Simulation summary

| crystal | symmetry | case | theory | remark | result |
|---|---|---|---|---|---|
| Ga(NEt2)3 adsorbed on hydroxylated α-Al2O3(0001), with 15.3 bridging OH per nm² | - | adsorbed without dissociation, 0.73/nm² | rev-vdW-DF2//r2SCAN+rVV10 | not checked against measurements; counts from the monomer, though the vapour can be largely dimers; a bond of the surface opens | adsorption energy, defined as E(adsorbate/surface) − E(surface) − E(free adsorbate) -1.08 eV |
| diamond cubic Si | Fd-3m | B on Si's site next to interstitial Fe, charge 0, C3v symmetry, local vibrational mode: the 2nd highest of 2 found about its light atoms, 2-fold degenerate | RPBE at r2SCAN's lattice | further local modes may be missing | harmonic wavenumber for a supercell of 64 lattice sites with single-k-point sampling 551 cm-1 |
| Dy2O3 | Ia-3 | C on O's site | r2SCAN | the spin is unsure | unpaired electron count at charge +4 0.0; unpaired electron count at charge +3 1; unpaired electron count at charge +2 2; unpaired electron count at charge 0 2; unpaired electron count at charge -1 1; unpaired electron count at charge -2 0.0 |
| bare Si0.5Ge0.5(100) in the p(2×2) buckled-dimer reconstruction | - | Cl atom (bonded to Si of the surface) of reacted SiMe3Cl (split into C3H9Si (on Ge) and Cl (on Si)), at a coverage of 0.82/nm² | PBEsol ΔSCF on r2SCAN+rVV10 geometries | its lab check passed, but had no case like this; one random arrangement of the alloy; other products may be lower | Cl 2p3/2 binding energy (referenced to the vacuum level of the adsorbate-free surface, calibrated to one measured line) 203.84 eV |
| Pb-doped monoclinic Hf0.5Zr0.5O2 (P21/c) with Pb on 6.25% of cation sites and charge-compensating vacancies on 3.12% of O sites | - | fully relaxed, single Hf15Zr15Pb2O62 SQS | HSE06 | - | ε_r^S (static, mean) 19.5; smallest eigenvalue of the static ε_r tensor at zero strain change 16.8; intermediate principal value of the clamped static dielectric tensor 20.7; largest principal static dielectric constant at fixed strain 21.0 |
| freestanding (111)-oriented Hf0.5Zr0.5O2 thin film 3 cation layers thick, cut from the ferroelectric orthorhombic Pca2_1 phase | - | polar axis c, Hf and Zr in alternate planes, in-plane lattice relaxed, with areas as cut, bare | one-shot HSE06 on r2SCAN+rVV10 orbitals and geometries | not checked against measurements; includes the effect of the field from its faces' net charge | surface excess energy per unit area relative to the parent crystal, averaged over both sides 1.168 J m⁻²; ΔE vs. bulk monoclinic (P21/c) 617.5 meV per cation |
| α-cristobalite SiO2(101) with 4.9 single silanols per nm² | - | reaction O-Mg(C5H5)* + NH3 → O-Mg(NH2)* + CpH (co-reactant's ligand exchange; following O-H* + MgCp2 → O-Mg(C5H5)* + CpH; the grafted Mg is bonded to one O and one OH of the surface), 1.63 nm² cell | transition-state theory on r2SCAN+rVV10 | this method missed its lab check on barriers | base-10 logarithm of the per-site rate (s⁻¹, per free site) of barrier crossing from the gas at 1 Torr and 300 °C 0.1; base-10 logarithm of the per-site rate (s⁻¹, per free site) of barrier crossing from the gas at 1 Torr and 400 °C 0.4; log10 of the rate constant in s⁻¹ from the adsorbed state at 100 °C -4.3; log10 of the rate constant in s⁻¹ from the adsorbed state at 200 °C -0.7; log10 of the rate constant in s⁻¹ from the adsorbed state at 300 °C 1.7; log10 of the rate constant in s⁻¹ from the adsorbed state at 400 °C 3.3 |
| a free-standing (100) film of 8 cation layers cut from tetragonal (P42/nmc) HfO2 | - | indexed on a 3.6 × 3.6 × 5.2 Å cell, with 1 × (O replaced by 2 F) on each face per 37 Å² cell | r2SCAN+rVV10 | not checked against measurements; it may have no barrier to the lower form; only metastable | cation sublattice layer spacing L1–L2 (L1 at the face with the higher vacuum level E_vac) 1.622 Å; cation sublattice layer spacing L2–L3 (L1 at the face with the higher vacuum level E_vac) 1.863 Å; cation sublattice layer spacing L3–L4 (L1 at the face with the higher vacuum level E_vac) 1.748 Å; cation sublattice layer spacing L4–L5 (L1 at the face with the higher vacuum level E_vac) 1.862 Å; cation sublattice layer spacing L5–L6 (L1 at the face with the higher vacuum level E_vac) 1.652 Å; cation sublattice layer spacing L6–L7 (L1 at the face with the higher vacuum level E_vac) 2.087 Å |